Calculated properties

Compound, Symmetry, System, Theory, Remark, Result
ScNbInC, P-3m1, -, OFR2, -, N(E) within ~0.2 eV of EF 0.395 states/eV per atom
GaB3N3P, Imm2, -, r2SCAN-L, doubtful, N(E) within ~0.2 eV of EF 0.295 states/eV per atom
BaNa4Y4, I4/mmm, -, MS1, -, N(E) within ~0.2 eV of EF 1.241 states/eV per atom
trigonal Ti3RuPt2Si3, "P3m1, trigonal", -, rMS-RPBEl, "doubtful: the average over energy may be far from the value at the Fermi level itself, and can even change the other way", N(E) within ~0.2 eV of EF 0.479 states/eV per atom
D022 NbAl3, "I4/mmm, tetragonal", [100]–[001] shear strain: +1.5%, GGA-PBEsol, -, N(E) within ~0.2 eV of EF 0.163 states/eV per atom; Fermi-surface average of vF 2.912 10⁵ m/s; elastic strain energy 1.211 meV/atom; shear stress τ 1.651 GPa
tetragonal Hf4ZrN4, "I4/m, tetragonal", -, r2SCAN+SOC, -, N(E) within ~0.2 eV of EF 0.404 states/eV per atom
orthorhombic TiHf5NiPt, "Pmm2, orthorhombic", -, optB86b-vdW, -, N(E) within ~0.2 eV of EF 1.196 states/eV per atom
cubic ZrFeCoGa, "F-43m, cubic", -, DFT-LDA, -, N(E) within ~0.2 eV of EF 0.246 states/eV per atom; Fermi-surface average of vF 2.525 10⁵ m/s